Calculated properties

Q: What does r²SCAN+rVV10, harmonic give for BaNaK3Sb2 [R3m, #160] (element: Ba)?
A: The 1D u_rms(Ba) at 298 K (r2SCAN+rVV10) is 0.224 Å.